Within r2SCAN meta-GGA, Mn2Co3IrAl2 in P-4m2 is found to have a shortest Mn–Co bond length of 2.46 Å, a shortest Co–Al bond length of 2.47 Å and a shortest Ir–Al bond length of 2.53 Å.
MnPd12Ga3 in P4/mmm was studied in r2SCAN meta-GGA, where its shortest Pd–Ga bond length equals 2.71 Å, its Pd–Pd nearest-neighbor distance equals 2.72 Å and its shortest Mn–Pd bond length equals 2.75 Å.
Within r2SCAN meta-GGA, CaOs4Si2 in Cmmm is found to have a Si–Si nearest-neighbor distance of 2.43 Å, a shortest Os–Si bond length of 2.46 Å and a shortest Ca–Si bond length of 3.05 Å.
Rh2SnAs in Pmn21 was studied in r2SCAN meta-GGA, where its shortest Rh–As bond length equals 2.47 Å and its shortest Rh–Sn bond length equals 2.60 Å.